1. RbNa2Ag3P2 (R-3m): PET-OMAD-S (machine-learned potential) shear modulus (Hill average) 15.49 GPa, Young's modulus (Hill average) 40.18 GPa, elastic constant C11 51.58 GPa, elastic constant C12 24.70 GPa, elastic constant C13 22.25 GPa, elastic constant C33 55.64 GPa
2. HfPtGe (Pnma): PET-MAD-S 1.6 (machine-learned potential) shear modulus (Hill average) 62.99 GPa, Young's modulus (Hill average) 167.8 GPa, Poisson's ratio (Hill average) 0.332, longitudinal speed of sound in a polycrystal 4.126 km/s, transverse speed of sound in a polycrystal 2.069 km/s, elastic Debye temperature 269.9 K
3. BaSrMnO4 (I4mm): MACE-MPA-0 (machine-learned potential) shear modulus (Hill average) 54.95 GPa, Young's modulus (Hill average) 137.1 GPa, Poisson's ratio (Hill average) 0.248, longitudinal speed of sound in a polycrystal 5.418 km/s, transverse speed of sound in a polycrystal 3.138 km/s, elastic Debye temperature 424.1 K
4. Mn4ZnGaN2 (P-6m2): PET-OMat-S (machine-learned potential) shear modulus (Hill average) 77.50 GPa, Young's modulus (Hill average) 199.4 GPa, elastic constant C11 260.4 GPa, elastic constant C12 104.8 GPa, elastic constant C13 109.5 GPa, elastic constant C33 234.3 GPa
5. Ta2Ni2Au (P4/mbm): SevenNet-l3i5 (machine-learned potential) shear modulus (Hill average) 59.53 GPa, Young's modulus (Hill average) 163.2 GPa, elastic constant C11 283.4 GPa, elastic constant C12 164.7 GPa, elastic constant C13 186.3 GPa, elastic constant C33 252.3 GPa
6. Ag8Ni (I4/mmm): SevenNet-l3i5 (machine-learned potential) shear modulus (Hill average) 29.64 GPa, Young's modulus (Hill average) 81.35 GPa, elastic constant C11 154.7 GPa, elastic constant C12 69.03 GPa, elastic constant C13 95.20 GPa, elastic constant C33 129.3 GPa
7. AgMg5 (I4/mcm): PET-MAD-S 1.6 (machine-learned potential) shear modulus (Hill average) 8.90 GPa, Young's modulus (Hill average) 24.87 GPa, elastic constant C11 47.53 GPa, elastic constant C12 45.81 GPa, elastic constant C13 26.13 GPa, elastic constant C33 73.11 GPa
8. Al4PNSb2 (I-42m): MACE-MPA-0 (machine-learned potential) shear modulus (Hill average) 24.21 GPa, Young's modulus (Hill average) 66.25 GPa, elastic constant C11 102.6 GPa, elastic constant C12 73.09 GPa, elastic constant C13 74.94 GPa, elastic constant C33 105.0 GPa
9. platinum ditelluride (Pa-3): DFT-LDA shear modulus (Hill average) 32.60 GPa, Young's modulus (Hill average) 89.03 GPa, elastic constant C11 151.5 GPa, elastic constant C12 89.77 GPa, elastic constant C44 33.80 GPa, Poisson's ratio (Hill average) 0.365
10. Au8Ba2Bi3As (Pm): MACE-MPA-0 (machine-learned potential) (remark: doubtful: it relaxed to a cell whose proportions differ from the given one's by over 8%) shear modulus (Hill average) 10.04 GPa, Young's modulus (Hill average) 27.66 GPa, Poisson's ratio (Hill average) 0.377, longitudinal speed of sound in a polycrystal 2.108 km/s, transverse speed of sound in a polycrystal 0.937 km/s, elastic Debye temperature 105.7 K
11. Mg3Cu4Al (I4/mmm): PET-MAD-S 1.6 (machine-learned potential) shear modulus (Hill average) 44.37 GPa, Young's modulus (Hill average) 113.3 GPa, elastic constant C11 172.8 GPa, elastic constant C12 10.24 GPa, elastic constant C13 71.40 GPa, elastic constant C33 109.1 GPa
12. HfRh2Cu (P4/mmm): PET-MAD-S 1.6 (machine-learned potential) shear modulus (Hill average) 94.63 GPa, Young's modulus (Hill average) 246.6 GPa, elastic constant C11 297.3 GPa, elastic constant C12 153.6 GPa, elastic constant C13 167.3 GPa, elastic constant C33 308.2 GPa
13. Hf4SnC2As (P-6m2): MACE-MPA-0 (machine-learned potential) shear modulus (Hill average) 93.92 GPa, Young's modulus (Hill average) 235.9 GPa, elastic constant C11 273.3 GPa, elastic constant C12 107.3 GPa, elastic constant C13 104.7 GPa, elastic constant C33 268.7 GPa
14. TlHF2 (P63/mmc): Hartree-Fock shear modulus (Hill average) 3.41 GPa, Young's modulus (Hill average) 9.52 GPa, elastic constant C11 20.78 GPa, elastic constant C12 11.71 GPa, elastic constant C13 11.56 GPa
15. Sc2Ir4SnGe (P4/nmm): PET-OMat-S (machine-learned potential) shear modulus (Hill average) 75.71 GPa, Young's modulus (Hill average) 199.7 GPa, elastic constant C11 250.1 GPa, elastic constant C12 156.6 GPa, elastic constant C13 145.9 GPa, elastic constant C33 255.1 GPa
16. NaHg2GaS4 (I-42m), in the unit cell of AgHg2GaS4: GGA-PBEsol shear modulus (Hill average) 8.79 GPa, Young's modulus (Hill average) 25.23 GPa, elastic constant C11 72.25 GPa, elastic constant C12 66.08 GPa, elastic constant C13 59.49 GPa
17. α-PbO2-type silicon(IV) oxide: PET-OMAD-S (machine-learned potential) shear modulus (Hill average) 216.7 GPa, Young's modulus (Hill average) 524.8 GPa, Poisson's ratio (Hill average) 0.211, longitudinal speed of sound in a polycrystal 11.72 km/s, transverse speed of sound in a polycrystal 7.094 km/s, elastic Debye temperature 1181 K [lab value: SiO2 (amorphous): Poisson's ratio 0.17, longitudinal speed of sound 5968 m/s (293 K), transverse speed of sound 3.76 km/s; SiO2 (amorphous, fused quartz): shear modulus 31.2 GPa (298 K), Young's modulus 70 GPa; SiO2 (α-quartz, P3121): Debye temperature 570 K (298 K, from elastic constants)]
18. Y3CuO6 (P-1): MACE-MPA-0 (machine-learned potential) shear modulus (Hill average) 55.72 GPa, Young's modulus (Hill average) 147.9 GPa, Poisson's ratio (Hill average) 0.327, longitudinal speed of sound in a polycrystal 6.399 km/s, transverse speed of sound in a polycrystal 3.243 km/s, elastic Debye temperature 456.1 K
19. CdZn3Te4 (I-42m): PET-OMat-S (machine-learned potential) shear modulus (Hill average) 18.73 GPa, Young's modulus (Hill average) 48.70 GPa, elastic constant C11 56.47 GPa, elastic constant C12 32.84 GPa, elastic constant C13 32.87 GPa, elastic constant C33 55.77 GPa
20. calcium fluosilicate (R-3): PET-MAD-S 1.6 (machine-learned potential) shear modulus (Hill average) 19.74 GPa, Young's modulus (Hill average) 39.90 GPa, elastic constant C11 38.11 GPa, elastic constant C12 -16.17 GPa, elastic constant C13 12.80 GPa, elastic constant C33 51.47 GPa
21. BaAgAlF6 (P312): PET-MAD-S 1.6 (machine-learned potential) shear modulus (Hill average) 13.82 GPa, Young's modulus (Hill average) 38.41 GPa, elastic constant C11 89.88 GPa, elastic constant C12 74.16 GPa, elastic constant C13 42.56 GPa, elastic constant C33 58.90 GPa
22. columbium (Im-3m): CHGNet 0.3.0 (machine-learned potential) shear modulus (Hill average) 9.63 GPa, Young's modulus (Hill average) 28.21 GPa, elastic constant C11 163.5 GPa, elastic constant C12 116.0 GPa, elastic constant C44 4.72 GPa, Poisson's ratio (Hill average) 0.464 [lab value: shear modulus 37.6 GPa (bcc), Young's modulus 103 GPa, C11 253 GPa (bcc), C12 134.5 GPa (bcc, single crystal, 300 K, adiabatic), C44 28.7 GPa (single crystal, 300 K), Poisson's ratio 0.387 (isotropic mean value)]
23. PbPdPt2O6 (Cmmm): MACE-MPA-0 (machine-learned potential) shear modulus (Hill average) 50.17 GPa, Young's modulus (Hill average) 135.8 GPa, Poisson's ratio (Hill average) 0.353, longitudinal speed of sound in a polycrystal 4.627 km/s, transverse speed of sound in a polycrystal 2.206 km/s, elastic Debye temperature 315.1 K
24. HgZnSeTe (Pmm2): DFT-LDA shear modulus (Hill average) 19.54 GPa, Young's modulus (Hill average) 52.52 GPa, Poisson's ratio (Hill average) 0.344, longitudinal speed of sound in a polycrystal 3.399 km/s, transverse speed of sound in a polycrystal 1.657 km/s, elastic Debye temperature 183.5 K
25. HgFeRh4Al2 (P4/mmm): MACE-MPA-0 (machine-learned potential) shear modulus (Hill average) 63.99 GPa, Young's modulus (Hill average) 172.4 GPa, elastic constant C11 281.4 GPa, elastic constant C12 119.6 GPa, elastic constant C13 168.0 GPa, elastic constant C33 219.6 GPa
26. Al4Ta3NbO16 (C2): MACE-MPA-0 (machine-learned potential) shear modulus (Hill average) 82.87 GPa, Young's modulus (Hill average) 217.7 GPa, Poisson's ratio (Hill average) 0.314, longitudinal speed of sound in a polycrystal 6.789 km/s, transverse speed of sound in a polycrystal 3.537 km/s, elastic Debye temperature 539.1 K
27. Mn2PtPdNi2 (P4/mmm): PET-OMat-S (machine-learned potential) shear modulus (Hill average) 59.56 GPa, Young's modulus (Hill average) 159.8 GPa, elastic constant C11 243.1 GPa, elastic constant C12 114.4 GPa, elastic constant C13 149.8 GPa, elastic constant C33 202.0 GPa
28. plumbous oxide (Fm-3m), in the unit cell of BaO: r²SCAN shear modulus (Hill average) 22.13 GPa, Young's modulus (Hill average) 55.74 GPa, elastic constant C11 53.00 GPa, elastic constant C12 31.47 GPa, elastic constant C44 35.70 GPa
29. TaRh3 (P63/mmc): SevenNet-0 (machine-learned potential) shear modulus (Hill average) 43.30 GPa, Young's modulus (Hill average) 122.8 GPa, elastic constant C11 309.7 GPa, elastic constant C12 209.2 GPa, elastic constant C13 217.8 GPa, elastic constant C33 324.9 GPa
30. MgMoO4 (C2/c): rVV10 shear modulus (Hill average) 40.66 GPa, Young's modulus (Hill average) 99.21 GPa, Poisson's ratio (Hill average) 0.220
31. MgRh6Cu (C2/m): PET-OMat-S (machine-learned potential) shear modulus (Hill average) 91.87 GPa, Young's modulus (Hill average) 238.2 GPa, Poisson's ratio (Hill average) 0.296, longitudinal speed of sound in a polycrystal 5.516 km/s, transverse speed of sound in a polycrystal 2.968 km/s, elastic Debye temperature 409.0 K
32. Zn2SnSe4 (I-42m): SevenNet-0 (machine-learned potential) shear modulus (Hill average) 14.50 GPa, Young's modulus (Hill average) 37.40 GPa, elastic constant C11 40.40 GPa, elastic constant C12 21.85 GPa, elastic constant C13 24.44 GPa, elastic constant C33 44.78 GPa